DFT results

| Formula | Symmetry | Case | Method | Remark | Result |
|---|---|---|---|---|---|
| KMgCuS2 | P2/c | neutral Cu antisite on the Mg site, simulation box of 40 atoms | r2SCAN+D3(BJ) | - | net spin moment of the cell 1 μB; largest spin moment on one atom 0.344 μB |
| Rb2NiS2 | Immm | As on the S site, 25% As substitution | r2SCAN | - | net spin moment of the cell 1 μB; largest spin moment on one atom 0.340 μB |
| Ca2MnO3 | P-3m1 | Bi on the Mn site, 1-in-4 replacement | optPBE-vdW | doubtful | net spin moment of the cell 14 μB |
| gamma-magnesium orthogermanate | - | Si on the O site, 1-in-32 replacement | rVV10 | - | net spin moment of the cell 1.999 μB; largest spin moment on one atom 0.530 μB |
| wurtzite-stannite MgCu2SiS4 | - | Cr on the Si site, 1-in-4 replacement | PBEsol | - | net spin moment of the cell 1.995 μB; largest spin moment on one atom 1.978 μB |
| Cs3CoCl5 | I4/mcm | neutral Cu in an interstitial position, simulation box of 36 atoms | PBEsol | - | net spin moment of the cell 11 μB; largest spin moment on one atom 2.316 μB |
| GaAl6N3P4 | R3m | neutral Al vacancy (site 5 of 6), 42-atom cell | HSEsol | doubtful | net spin moment of the cell 1.012 μB |
| M-YTaO4 | C2/c | Al substituting for Ta, 1 in 4 | AM05 | - | net spin moment of the cell 2 μB; largest spin moment on one atom 0.505 μB |
| InGa2TeSe2 | P3m1 | neutral Ga vacancy (next to 1 In and 3 Se), 48-atom cell | rVV10 | doubtful: the moment doesn't fit the electron count, so bands are partly filled on this k-mesh | net spin moment of the cell 0.851 μB; largest spin moment on one atom 0.065 μB |
| RuAgBi2O6 | R3 | neutral O monovacancy (site 1 of 2), simulation box of 30 atoms | r2SCAN | - | net spin moment of the cell 7 μB; largest spin moment on one atom 1.593 μB |
| corundum-type indium(III) oxide | R-3c | Li on the In site, 25% Li substitution | r2SCAN | - | net spin moment of the cell 2 μB; largest spin moment on one atom 0.409 μB |
| Pd2P2O7 | C2/c | Au substituting for Pd (site 2 of 2), 1 in 8 | r2SCAN | - | net spin moment of the cell 1 μB; largest spin moment on one atom 0.547 μB |
| InGaSe2 | Pmma | Hg on the In site, 1-in-8 replacement | rVV10 | doubtful: the moment doesn't fit the electron count, so bands are partly filled on this k-mesh | net spin moment of the cell 0.551 μB; largest spin moment on one atom 0.035 μB |
| triclinic La2W2O9 | - | Ta on the W site (5-fold site), 1-in-4 replacement | optB88-vdW | - | net spin moment of the cell 0.999 μB; largest spin moment on one atom 0.400 μB |
| MgZnO2 | Cm | neutral Mg monovacancy (site 1 of 3), simulation box of 36 atoms | rSCAN | - | net spin moment of the cell 2 μB; largest spin moment on one atom 0.306 μB |
| BeZnS2 | I-42d | Cu on the Zn site, 1-in-8 replacement | DD-r2SCANH | doubtful | net spin moment of the cell 0.999 μB |
| NaHf2VF11 | C2/m | neutral F vacancy (site 5 of 5), 30-atom cell | r2SCAN+D3(BJ) | - | net spin moment of the cell 7 μB; largest spin moment on one atom 2.517 μB |
| TiSnS3Se | - | neutral S monovacancy (site 4 of 6) in a sheet, simulation box of 36 atoms | PBEsol | doubtful: the moment doesn't fit the electron count, so bands are partly filled on this k-mesh | net spin moment of the cell 1.479 μB; largest spin moment on one atom 0.311 μB |
| hafnium trisulfide (HfS3) | P2_1/m | Ir on the Hf site, 25% Ir substitution | rVV10 | - | net spin moment of the cell 1 μB; largest spin moment on one atom 0.362 μB |
| K2Li4AsSb | Pmm2 | Ba on the K site (site 2 of 2), 1-in-8 replacement | r2SCAN+rVV10 | - | net spin moment of the cell 0.927 μB; largest spin moment on one atom 0.168 μB |
| HfZr3S6Se2 | P1 | neutral S monovacancy (site 3 of 6), simulation box of 24 atoms | r2SCAN+D3(BJ) | doubtful: the moment doesn't fit the electron count, so bands are partly filled on this k-mesh | net spin moment of the cell 1.727 μB; largest spin moment on one atom 0.274 μB |
| MgCd2S3 | P3m1 | neutral Cd monovacancy (site 1 of 2), simulation box of 24 atoms | WC | doubtful: the moment doesn't fit the electron count, so bands are partly filled on this k-mesh | net spin moment of the cell 1.719 μB; largest spin moment on one atom 0.360 μB |
| cubic nickel(II) oxide | - | H on the O site, 1-in-16 replacement | SOGGA | not the ground state; doubtful: the moment doesn't fit the electron count, so bands are partly filled on this k-mesh | net spin moment of the cell 23.53 μB; largest spin moment on one atom 1.323 μB |
| ScCuHfSe4 | Imma | Co on the Cu site, 1-in-4 replacement | SCAN+rVV10 | doubtful: the moment doesn't fit the electron count, so bands are partly filled on this k-mesh | net spin moment of the cell 2.112 μB; largest spin moment on one atom 1.983 μB |
| ScIn2N3 | Immm | neutral Sc monovacancy, simulation box of 30 atoms | PBEsol | doubtful | net spin moment of the cell 0.234 μB; largest spin moment on one atom 0.024 μB |
| Cd3SSe2 | P3m1 | In on the Cd site (site 3 of 6), 1-in-18 replacement | AM05 | doubtful | net spin moment of the cell 0.351 μB; largest spin moment on one atom 0.059 μB |
| Rb2Cu2TiS4 | P4_2/mcm | Cd on the Cu site, 1-in-8 replacement | r2SCAN | - | net spin moment of the cell 1 μB; largest spin moment on one atom 0.355 μB |
| Mn2Cr3AlSe8 | R-3m | As on the Se site (next to 3 Cr and 1 Mn), 1-in-16 replacement | r2SCAN+rVV10 | - | net spin moment of the cell 37 μB; largest spin moment on one atom 4.321 μB |
| RbNaHg2Br6 | R-3 | Ag substituting for Hg, 1 in 8 | r2SCAN | - | net spin moment of the cell 0.999 μB; largest spin moment on one atom 0.293 μB |
| LiLa2FeO6 | R-3 | Ag on the Li site, 1-in-4 replacement | PBEsol | not the ground state | net spin moment of the cell 12 μB; largest spin moment on one atom 2.197 μB |
| Ag2AuGaF6 | C2/m | neutral O in an interstitial position, simulation box of 30 atoms | r2SCAN+D3(BJ) | - | net spin moment of the cell 2 μB; largest spin moment on one atom 0.677 μB |
| MgTiTa2O8 | C2 | neutral Ti antisite on the Ta site (8-fold site), simulation box of 24 atoms | r2SCAN+D3(BJ) | - | net spin moment of the cell 1 μB; largest spin moment on one atom 0.128 μB |